First-principles data

Task: estimate the PBEsol result for Ca-Ti co-doped wurtzite GaN with 12.5% Ca and 12.5% Ti on the cation sites (fully relaxed, single Ga₃₆Ca₆Ti₆N₄₈ SQS, single domain) (remark: not checked against measurements).
Answer: elastic constant C11 265 GPa, elastic constant C12 127 GPa, elastic constant C13 104 GPa, elastic constant C33 258 GPa and elastic constant C44 70 GPa

Task: estimate the HSE06 result for the F-Sn pair (F_O–Sn_Si) in α-quartz SiO₂ (charge 0, spin 1/2, about C1 symmetry, nucleus: O with 1 Si at 1.61 Å and 1 Sn at 1.96 Å, 1.96 Å from the atom with the most spin).
Answer: isotropic ¹⁷O hyperfine coupling a -50.3 MHz, axial ¹⁷O hyperfine coupling b (A∥ = a + 2b) -19.7 MHz, quadrupole coupling eQVzz/h of ¹⁷O -4.51 MHz, field-gradient asymmetry η 0.89, net spin on the atom (in its Voronoi cell) 0.113 electrons and net s spin on the atom (in its PAW sphere) 0.006 electrons

Q: What does PBEsol on r²SCAN+rVV10 geometries give for a short-circuited CoSi₂(111)/Al₀.₆₇Sc₀.₃₃N(0001)/CoSi₂(111) capacitor with a wurtzite film and Si-terminated electrodes (8 cation planes thick, ordered alloy with zigzag chains of the rarer cation, fluorite-type CoSi2 strained to fit the film, abrupt single-domain model, polarized from bottom to top, with one N moved from the film's outermost layer into the electrode at the bottom interface, one per 83 Å², neutral cell) (remark: not checked against measurements; an electrode reconstructed)?
A: The energy to move that N into the electrode is 2.64 eV.

Q: What does PBE0-D3(BJ)//ωB97X-D3(BJ) give for the gas-phase ion-pair formation e⁻ + AlH(NHtBu) → AlH⁻ + NHtBu⁺ (rearranged) + e⁻ (remark: not checked against measurements)?
A: The thermochemical threshold energy at 0 K is 7.47 eV.